First-principles data

We ran harmonic transition-state theory on r2SCAN+rVV10//rev-vdW-DF2 on the reaction CH$_3$OH* + Cl* → CH$_3$O* + HCl* on Mo(321) precovered with 7.2 Cl per nm² (supercell area of 1.11 nm²) (remark: the same calculation in rev-vdW-DF2 missed its lab check on clean surfaces' barriers; the barrier may be too high, as the path starts above the reactants' lowest state) and found that its log10(k$_f$/s⁻¹) at 200 °C, per site at unit coverages is 0.7, its log10(k$_f$/s⁻¹) at 300 °C, per site at unit coverages is 2.7, its log10(k$_f$/s⁻¹) at 400 °C, per site at unit coverages is 4.1 and its log10 of the backward rate constant in site⁻¹ s⁻¹ at 300 °C and unit coverages is 8.3.
We ran r2SCAN meta-GGA on a Ga atom (bonded to 5 O at 1.91 to 2.13 Å) in amorphous In-Ga oxide (In:Ga = 1:2) (defect-free, quenched sample 7) (remark: such values missed their lab check; a learned potential made the glass; the sign means little, as η is near 1) and found that its ⁷¹Ga quadrupole coupling constant (C_Q) is 15.8 MHz and its asymmetry η$_Q$ of the quadrupole coupling tensor is 0.91.
We ran r2SCAN meta-GGA on an O atom (bonded to 2 In and 1 Ga; 3.45 Å from the defect) at two interstitial H from a split H2 (charge 0; as one H on metal and a hydroxyl; the metals nearest to either H are In at 1.7 Å, Ga at 2.5 Å, In at 2.7 Å, In at 2.8 Å and In at 3.0 Å) in non-crystalline In-Ga oxide of metal composition In:Ga = 2:1 (remark: such values missed their lab check; a learned potential made the glass) and found that its NQCC C_Q for ¹⁷O is 4.89 MHz and its asymmetry η$_Q$ of the quadrupole coupling tensor is 0.65.
We ran optB86b-vdW on monolayer SnSe2 on a polar monolayer of α-In2Se3-type In2Te3 (2×2 on √3×√3 cells, rotated by 30°, the polar layer strained to fit, the polar layer's dipole away from SnSe2, which lies on its sixfold side) (remark: not checked against measurements) and found that its conduction-band offset (CBO) of SnSe$_2$ with respect to the polar layer is -0.131 eV and its conduction-band minimum (CBM) energy of SnSe$_2$, with the vacuum level below the polar layer set to zero is -4.499 eV.
We ran PBE0-D3(BJ)/SMD//B3LYP-D4 on the aqueous oxidation of the Si-H bond of Si(SiH3)F2-H (a cluster model of silicon) by ClO⁻ (3 further explicit waters, etchant at 1 mol/L, multistep oxidation) (remark: this method missed its lab check; no saddle was found, so a constrained structure stands in for it) and found that its Gibbs free energy change at 25 °C from the separated reactants to transition state 1 (Si-O bond-forming step) is 39.5 kJ/mol.
When an O atom (bonded to 2 In, 1 Ga and 1 Zn; 2.76 Å from the defect) at an O vacancy holding two H (charge 0; as two H on metals; the missing O was bonded to 1 In and 2 Ga; nearest metals Ga at 2.0 Å, In at 2.1 Å, Ga at 2.5 Å, In at 3.0 Å and Ga at 3.4 Å) in amorphous indium gallium zinc oxide with an atomic ratio of In:Ga:Zn = 2:3:1 is calculated with LAK on r2SCAN geometries (remark: such values missed their lab check; a learned potential made the glass), the NQCC C_Q for ¹⁷O is 4.48 MHz.
We ran GGA-PBEsol on a Ga adatom on Pd(100) and found that its shortest interatomic distance to Pd at the equilibrium adsorption site (lowest in energy) is 2.42 angstrom, its h$_{ad}$ at the global-minimum site (zero at the clean surface's outermost atom) is 1.38 angstrom, its net atomic charge from Bader analysis at the most stable site is 0.55 e and its adatom spin moment magnitude (Hirshfeld) at the preferred adsorption site is 0.00 μ_B.
We ran r2SCAN+rVV10 with HSE06 band edges + a hydrogenic model with r2SCAN's band mass on a substitutional Si impurity at the Ga site in tetragonal ordered Ga$_{0.5}$Al$_{0.5}$Sb (P$\bar{4}$m2) (ordered alloy, at the chemical-potential limit that minimizes the defect formation energy, μ_Si = 0 eV and μ_Ga = -0.41 eV referenced to the elements) (remark: not checked against measurements) and found that its formation energy (charge 0, Fermi level at VBM) is 1.21 eV.
When the surface reaction Si$_3$H$_8$* → SiH$_3$SiH$_2$SiH$_2$* + H* over MnP-structured RhSi(011), Si-terminated, axes b < a < c, with a preadsorbed Cl density of 8.8 per nm² (supercell area of 1.58 nm²) is calculated with harmonic transition-state theory on RPBE//rev-vdW-DF2 (remark: the barrier may be too low, as DFT didn't follow the whole path; the reactant is unbound in this method, so this means little), the log₁₀ of the forward rate constant k$_f$ (s⁻¹) at 200 °C is 12.7, the log₁₀ of the forward rate constant k$_f$ (s⁻¹) at 300 °C is 12.8 and the log₁₀ of the forward rate constant k$_f$ (s⁻¹) at 400 °C is 12.8.
We ran PBEsol on HSE06 geometries on a substitutional As impurity at the N site paired with a substitutional As impurity at the N site in hexagonal gallium mononitride (charge +1, spin 1/2, about Cs symmetry, nucleus: Ga with 4 N at 1.95 to 1.96 Å, 3.31 Å from the atom with the most spin, mean of 2 alike) and found that its ⁶⁹Ga quadrupole coupling constant is 5.09 MHz and its Voronoi spin population of the atom is 0.001 electrons.
When a recoiling N atom in Si2N2O (sinoite structure, axes c < b < a, bonded to 3 Si, 200-atom cell at 0 K, kicked about 3° off [100], 59° from pointing at a bonded neighbour, on a line that passes 1.1 Å from the O atom 2.5 Å ahead) is calculated with r2SCAN molecular dynamics (remark: this method missed its lab check in oxides; from the kinematics of one head-on collision with a free atom), the kinematic threshold energy E$_{th}$ of incident H ions for any lasting lattice damage is 71.9 eV, the kinematic threshold energy E$_{th}$ of incident He ions for any lasting lattice damage is 26.0 eV, the kinematic threshold energy E$_{th}$ of incident B ions for any lasting lattice damage is 18.3 eV, the kinematic threshold energy E$_{th}$ of incident F ions for any lasting lattice damage is 18.4 eV, the kinematic threshold energy E$_{th}$ of incident Ar ions for any lasting lattice damage is 23.4 eV and the kinematic threshold energy E$_{th}$ of incident As ions for any lasting lattice damage is 33.9 eV.
We ran transition-state theory on RPBE//r2SCAN+rVV10 on the etch step (*O)3SiCl + Cl2(g) → (*O)2SiCl2 + *OCl (Cl2 breaking the Si-O back bond) on α-cristobalite SiO2(101) with 4.9 Cl per nm² (1.63 nm² cell) (remark: r2SCAN+rVV10 missed its lab check on barriers; a lower path may exist) and found that its decadic logarithm of the barrier-crossing frequency per vacant site in s⁻¹ from the gas at 1 Torr and 25 °C is -56.8, its decadic logarithm of the barrier-crossing frequency per vacant site in s⁻¹ from the gas at 1 Torr and 250 °C is -31.7 and its decadic logarithm of the barrier-crossing frequency per vacant site in s⁻¹ from the gas at 1 Torr and 600 °C is -18.1.
We ran r2SCAN meta-GGA on a freestanding 2.98 nm (001) film of orthorhombic titanium disilicide (Fddd) (a < b < c setting, 14 atomic layers thick, ordered H adlayer of 5.1 atoms/nm² on the top surface, T = 300 K, transport along [1$\bar{1}$0], projected onto atomic spheres) and found that its relative contribution of adsorbed hydrogen to the ballistic conductance is 0.1 %, its fraction of the ballistic conductance carried by layer 1 from the top (Ti/Si) is 8.6 %, its fraction of the ballistic conductance carried by layer 2 from the top (Ti/Si) is 6.1 %, its fraction of the ballistic conductance carried by layer 3 from the top (Ti/Si) is 6.3 %, its fraction of the ballistic conductance carried by layer 4 from the top (Ti/Si) is 6.9 % and its fraction of the ballistic conductance carried by layer 5 from the top (Ti/Si) is 7.3 %.
When the aqueous cleavage of the Si-N bond of Si(NH2)(OH)2-N(SiH3)2 (a cluster model of silicon nitride) by HF with H3PO4 (3 further explicit waters, etchant at 1 mol/L, its parts already together, associative path) is calculated with ωB97M-V/SMD//B3LYP-D4 (remark: this method missed its lab check), the Gibbs free energy of association of the separated reactants into the reactant complex at 25 °C is -11.3 kJ/mol, the first transition-state free energy with respect to infinitely separated reactants (silicon–fluorine bond formation and hydrogen transfer, 25 °C) is 0.3 kJ/mol, the Gibbs energy change from the separated reactants to the first intermediate (adduct) at 25 °C is -33.7 kJ/mol, the free energy of the hydrogen-transfer transition state TS2 with respect to the isolated reactants at 25 °C is -16.4 kJ/mol, the Gibbs energy ΔG of the 2nd intermediate (addition complex) relative to the infinitely separated reactants at 25 °C is -22.2 kJ/mol and the TS3 free energy vs. free reactants (Si-N bond rupture, 25 °C) is -5.9 kJ/mol.
When an O atom (bonded to 3 In and 1 Zn; 2.74 Å from the defect) at interstitial H (charge -1; as a hydroxyl; nearest metals Zn at 2.6 Å, In at 2.7 Å, Ga at 2.8 Å, In at 2.9 Å and In at 2.9 Å) in amorphous indium gallium zinc oxide with an atomic ratio of In:Ga:Zn = 5:1:6 is calculated with HSE06 on r2SCAN geometries (remark: such values missed their lab check; a learned potential made the glass; it may ionize in a larger cell; metals trap two of the electrons, and in HSE06 such forms are almost never as stable as charge +1), the NQCC C_Q for ¹⁷O is -3.46 MHz.
We ran LAK on r2SCAN geometries on a Zn atom (bonded to 4 O; 3.70 Å from the defect) at an O vacancy with one H 3.6 Å away (charge -1; as H on metal; the missing O was bonded to 4 Zn; the metals nearest to the vacant site are Zn at 1.6 Å, In at 1.6 Å, Zn at 1.9 Å, Zn at 3.3 Å and Zn at 3.5 Å) in amorphous indium gallium zinc oxide with an atomic ratio of In:Ga:Zn = 1:3:6 (remark: such values missed their lab check; a learned potential made the glass; metals trap two of the electrons, and in HSE06 such forms are almost never as stable as charge +1) and found that its ⁶⁷Zn quadrupole coupling C_Q (eQV_zz/h) is 18.2 MHz.